Simulation summary

RhCo(110) surface [P4/mmm], 9.2 Å film by PBEsol+SOC → electronic DOS in a window of about ±0.2 eV centered on the Fermi energy 1.832 states/eV per atom, largest local spin magnetic moment μ_spin 1.925 μB, magnitude of the largest atomic orbital magnetic moment 0.137 μB
beta-Po(10-10) surface, 6.9 Å film by TASK → electronic DOS in a window of about ±0.2 eV centered on the Fermi energy 0.387 states/eV per atom
Sr4Ca3, (110) thin film, about 10 Å thick ({110} on the underlying cubic axes), with Ba for the outermost Ca by DFT (PBEsol) → electronic DOS in a window of about ±0.2 eV centered on the Fermi energy 1.397 states/eV per atom
LaYAg2(110) surface [Fm-3m], 13.0 Å film by DFT (r2SCAN) → electronic DOS in a window of about ±0.2 eV centered on the Fermi energy 0.886 states/eV per atom
NbMnCoGa, (110) thin film, about 10 Å thick by optB86b-vdW → electronic DOS in a window of about ±0.2 eV centered on the Fermi energy 0.667 states/eV per atom, electron spin polarization in an energy window around E_F -26.66 %, largest local spin magnetic moment μ_spin 3.012 μB
TaSe2 [R-3m], free-standing 2D crystal, 4 layers by r2SCAN+rVV10 → electronic DOS in a window of about ±0.2 eV centered on the Fermi energy 0.539 states/eV per atom
Hf2ZnC [R-3m] by SG4 → electronic DOS in a window of about ±0.2 eV centered on the Fermi energy 0.435 states/eV per atom, mean carrier speed at the Fermi energy 4.190 10⁵ m/s
La3In2 [Immm], (010) surface, 7.4 Å film by hybrid DFT (HSE06) → electronic DOS in a window of about ±0.2 eV centered on the Fermi energy 0.700 states/eV per atom
RuIr4(10-11) surface [R-3m], 9.3 Å film by DFT (PBEsol) → electronic DOS in a window of about ±0.2 eV centered on the Fermi energy 1.162 states/eV per atom
ScGe3(001) surface [Cmcm], 3.8 Å film by DFT (LDA) → electronic DOS in a window of about ±0.2 eV centered on the Fermi energy 0.277 states/eV per atom
Pd2Ag7(10-10) surface [P-31m], 8.5 Å film by r2SCAN+SOC (remark: doubtful) → electronic DOS in a window of about ±0.2 eV centered on the Fermi energy 0.384 states/eV per atom
Ru2Si, (010) thin film, about 8 Å thick by vdW-DF2 → electronic DOS in a window of about ±0.2 eV centered on the Fermi energy 0.769 states/eV per atom
Mg3Sc3Pd2Au [P-62m] by DFT (LDA) → electronic DOS in a window of about ±0.2 eV centered on the Fermi energy 0.899 states/eV per atom
Ru5PdGa6 [Immm], (001) surface, 6.4 Å film by DFT (r2SCAN) (remark: doubtful) → electronic DOS in a window of about ±0.2 eV centered on the Fermi energy 0.946 states/eV per atom
Ti6In2N [P-3m1] by DFT (PBEsol) → electronic DOS in a window of about ±0.2 eV centered on the Fermi energy 1.213 states/eV per atom
VCoNi2Si5 [Imm2], (100) surface, 3.8 Å film by DFT (PBEsol) → electronic DOS in a window of about ±0.2 eV centered on the Fermi energy 0.643 states/eV per atom
Cu6Zn5Al(010) surface [Cmmm], 12.6 Å film by HSE12s → electronic DOS in a window of about ±0.2 eV centered on the Fermi energy 0.248 states/eV per atom
YRuSn2(001) surface [Cmcm], 11.0 Å film by DFT (r2SCAN) → electronic DOS in a window of about ±0.2 eV centered on the Fermi energy 0.537 states/eV per atom
Y4ScSe4(110) surface [I4/m], 12.3 Å film by vdW-DF-cx → electronic DOS in a window of about ±0.2 eV centered on the Fermi energy 0.870 states/eV per atom
LaHfAu2Ga2 [P-6m2] by DFT (r2SCAN) → electronic DOS in a window of about ±0.2 eV centered on the Fermi energy 0.672 states/eV per atom
Mg2InN [R-3m], (11-20) surface, 9.6 Å film by DFT (PBEsol) → electronic DOS in a window of about ±0.2 eV centered on the Fermi energy 0.303 states/eV per atom
Ba4IrCuZn2 [P-6m2] by HSEsol → electronic DOS in a window of about ±0.2 eV centered on the Fermi energy 0.560 states/eV per atom
NbNiB2(001) surface [Pnma], 4.1 Å film by r2SCAN+rVV10 → electronic DOS in a window of about ±0.2 eV centered on the Fermi energy 0.581 states/eV per atom
Ta4N5(100) surface [I4/m], 6.8 Å film by DFT (r2SCAN) → electronic DOS in a window of about ±0.2 eV centered on the Fermi energy 0.231 states/eV per atom